Simulation summary

| crystal | symmetry | case | functional | remark | CBM effective mass [m0] | expt. |
|---|---|---|---|---|---|---|
| Rb2TeCl4Br2 | I4/mmm | - | optPBE-vdW | - | 0.58 | - |
| Zn2CdPbSe4 | No. 156 | - | HSE06 | - | 0.72 | - |
| GeSSe | No. 46 | - | MGGAC | - | 0.59 | - |
| moganite (SiO2) | - | - | r²SCAN | - | 0.50 | SiO2 (amorphous): electron mass 0.5 m_e (film, tunnelling effective mass, thermally grown thin oxide, Fowler-Nordheim tunnelling) |
| C3H9ClSn | No. 11 | pressure: 1 GPa | rVV10 | - | 0.62 | - |
| C5H10N10S2 | No. 2 | - | HSE06+D3(BJ) | - | 2.81 | - |
| PtSnO4 | No. 109 | - | TM | - | 0.44 | - |
| TiInCu2LiSe4 | No. 111 | - | TPSS | - | 0.95 | - |
| CS2 | No. 136 | - | HSE06+D3 | - | 1.54 | - |
| Zn4MgSSe4 | No. 160 | -0.75% (10-10) biaxial strain | r²SCAN | - | 0.16 | - |
| α-GaAgO2 | No. 166 | uniaxial strain ∥ [0001]: -0.8% | PBEsol | - | 0.34 | - |
| SrCaO2 | R-3m | - | TASK | - | 0.56 | - |
| Zn3SeTe2 | No. 21 | -1.5% (001) biaxial strain | PBEsol | - | 0.07 | - |
| TiZrO4 | No. 47 | uniaxial strain ∥ [010]: +1.2% | LDA | - | 0.89 | - |
| In4Ca3O9 | No. 155 | - | EV93 | - | 0.35 | - |
| CdSbO2Cl | No. 12 | - | SOGGA | - | 0.59 | - |
| Sc2YLa3O9 | No. 156 | - | r²SCAN | - | 1.50 | - |
| cinnabar-type HgO | - | uniaxial strain ∥ [11-20]: +1% | HSE06+D3 | - | 1.20 | - |
| Ac2SeH4 | No. 166 | - | mBJ | - | 0.64 | - |
| Ba2Pd2SeS3 | Ima2 | - | r²SCAN | - | 0.54 | - |
| Be2SnSiPAs3 | P1 | - | N12 | - | 0.31 | - |
| ScGaNb2O8 | P-1 | - | PBEsol | doubtful | 1.81 | - |
| LuLiS2 | No. 166 | -4.5% biaxial strain in (0001), no Poisson relaxation | PBEsol | - | 0.35 | - |
| AgCN | No. 160 | +0.5% (11-20) biaxial strain | r2SCAN+D3(BJ) | doubtful: it relaxed to a cell whose proportions differ from the given one's by over 8% | 0.59 | - |
| C2H6Br5SeTa | Cmc21 | +1.6% biaxial strain in the (100) plane, other dimensions held | HSE06+D3(BJ) | doubtful | 3.57 | - |
| ZrNaPO5 | No. 15 | +2.4% (001) biaxial strain | PBEsol | doubtful | 1.37 | - |
| α-cristobalite GeO2 | P41212 | - | LDA | - | 0.41 | - |
| ICl3 | P-1 | - | r2SCAN+D3(BJ) | doubtful | 0.61 | - |
| In2Cd4AsPN8 | No. 6 | cell parameters taken from Zn4In2AsPN8 | PBEsol | - | 0.19 | - |
| LaLuO3 | Pnma | -3.6% biaxial strain in the (100) plane, other dimensions held | PBEsol | - | 1.60 | - |
| CaSn2Te3 | Immm | - | HSE06 | - | 0.13 | - |
| KAl2TaO6 | R-3 | - | PBEsol | - | 1.27 | - |